Computed values

crystal	system	method	remark	result
the reaction SiCl3* → SiCl2* + Cl* on Rh(111)	-	rev-vdW-DF2	this method missed its lab check	activation barrier from the adsorbed reactant 0.10 eV
CH3CH2C(C)O* dissociation to CH3CHC(C)O* + H* at the (10-15) surface of ruthenium	-	r2SCAN+rVV10//rev-vdW-DF2	the same calculation in rev-vdW-DF2 missed its lab check	activation barrier from the adsorbed reactant 0.41 eV
*AlH(N(CH3)2) → *Al(N(CH3)2) + *H step on molybdenum (110)	-	rev-vdW-DF2	this method missed its lab check; a bond is so stretched that an adsorbate may be little more than its pieces	activation barrier from the adsorbed reactant 0.01 eV
reaction Cu(cyclo[CCH2CH2CHCHCH2CH2CH])* → Cu* + cyclo[CCH2CH2CHCHCH2CH2CH]* on Al-terminated θ-CuAl2(001)	-	optB88-vdW//rev-vdW-DF2	the same calculation in rev-vdW-DF2 missed its lab check; the surface itself rearranges; the saddle has no imaginary mode on a rigid slab	activation barrier from the adsorbed reactant 0.28 eV
the reaction HCN* → CH* + N* on Ni/Si-terminated NiSi(111)	-	rev-vdW-DF2	this method missed its lab check	activation barrier from the adsorbed reactant 1.45 eV; energy of the transition state relative to the gas-phase reactant -0.69 eV
elementary step AlH3(N(CH3)3)* → AlH3* + N(CH3)3* over the Al/Ni-terminated NiAl(110) slab	-	optB88-vdW//rev-vdW-DF2	the same calculation in rev-vdW-DF2 missed its lab check; only an estimate, as no saddle converged	activation barrier from the adsorbed reactant 0.82 eV; energy of the transition state relative to the gas-phase reactant -1.01 eV
the reaction CH3OH* → CH3* + OH* on Al/Ir-terminated IrAl(110)	-	r2SCAN+rVV10//rev-vdW-DF2	the same calculation in rev-vdW-DF2 missed its lab check	activation barrier from the adsorbed reactant 1.52 eV; energy of the transition state relative to the gas-phase reactant 0.66 eV
breakup of surface-bound SiBr3CH3 into surface-bound SiBr2CH3 and Br fragments on (021)-oriented, Si-terminated C49 TiSi2 (crystal axes chosen so that a < c < b)	-	rev-vdW-DF2	this method missed its lab check	activation barrier from the adsorbed reactant 0.45 eV; energy of the transition state relative to the gas-phase reactant 0.00 eV
CH2CHCHCH2O* dissociation to CH2CHCHCHO* + H* at the (211) surface of iridium	-	r2SCAN+rVV10//rev-vdW-DF2	the same calculation in rev-vdW-DF2 missed its lab check	activation barrier from the adsorbed reactant 0.69 eV
CHNH2* dissociation to CHNH* + H* at the (111) surface of platinum	-	r2SCAN+rVV10//rev-vdW-DF2	the same calculation in rev-vdW-DF2 missed its lab check	activation barrier from the adsorbed reactant 1.03 eV
SiHF* → SiH* + F* on the Si-terminated tetragonal MoSi2(112) surface	-	RPBE//rev-vdW-DF2	the surface itself rearranges	activation barrier from the adsorbed reactant 0.59 eV
NHNH* dissociation to NHN* + H* at the (110) surface of tungsten	-	optB88-vdW//rev-vdW-DF2	the same calculation in rev-vdW-DF2 missed its lab check	activation barrier from the adsorbed reactant 1.23 eV; energy of the transition state relative to the gas-phase reactant -2.58 eV
the reaction Ti(CH3)2* → Ti(CH2)(CH3)* + H* on N/Ti-terminated TiN(100)	-	optB88-vdW//rev-vdW-DF2	the same calculation in rev-vdW-DF2 missed its lab check; the barrier may be too low, as DFT didn't follow the whole path; the top lies below the separated reactants or products	activation barrier from the adsorbed reactant 0.70 eV
*Al(CH3)2ClF → *Al(CH3)2F + *Cl on Al3Ta(110) (Al-terminated)	-	RPBE//rev-vdW-DF2	-	activation barrier from the adsorbed reactant 0.73 eV
Al(C2H5)I2* dissociation to AlI2* + C2H5* on Al3Ti(110)-Al	-	optB88-vdW//rev-vdW-DF2	the same calculation in rev-vdW-DF2 missed its lab check	activation barrier from the adsorbed reactant 0.36 eV; energy of the transition state relative to the gas-phase reactant -1.70 eV
reaction RuCl* → Ru* + Cl* on Al-terminated RuAl(100) precovered with 5.6 CH3 per nm²	periodic surface cell of 1.07 square nanometres	optB88-vdW//rev-vdW-DF2	the same calculation in rev-vdW-DF2 missed its lab check on clean surfaces' barriers	activation barrier from the adsorbed reactant 0.06 eV; reverse activation barrier from the separately adsorbed products 0.28 eV; energy of the transition state less that on the clean surface, both relative to the gas 0.12 eV
the reaction SiOC(CH3)(CHC(CH3)(O))* → acac* + Si* on Ru/Si-terminated CsCl-type RuSi(110)	acac: acetylacetonate	optB88-vdW//rev-vdW-DF2	the same calculation in rev-vdW-DF2 missed its lab check	activation barrier from the adsorbed reactant 0.76 eV
BHOCH(CH2N(CH3)2)(CH3)* → dmap* + BH* on Cu(111)	dmap: 1-dimethylamino-2-propoxide	RPBE//rev-vdW-DF2	-	activation barrier from the adsorbed reactant 1.80 eV
*CH2C(CH2)NH → *CH2C(CH2)N + *H on CoSi2(111) (Si-terminated)	-	r2SCAN+rVV10//rev-vdW-DF2	the same calculation in rev-vdW-DF2 missed its lab check	activation barrier from the adsorbed reactant 0.99 eV
reaction cyclo[CCHCHCHCH]* → CHCHCHCCH* on Si-terminated MnP-type RhSi(011) (axes b < a < c)	-	optB88-vdW//rev-vdW-DF2	the same calculation in rev-vdW-DF2 missed its lab check	activation barrier from the adsorbed reactant 1.42 eV
*CH2CHCH2 → *CH2CCH2 + *H on NiSi2(111) (Si-terminated)	-	rev-vdW-DF2	this method missed its lab check	activation barrier from the adsorbed reactant 1.29 eV
the reaction Mo(CO)6* → Mo(CO)5* + CO* on Si-terminated Mo3Si(110)	-	RPBE//rev-vdW-DF2	the reactant is unbound in this method, so this means little	activation barrier from the adsorbed reactant 1.68 eV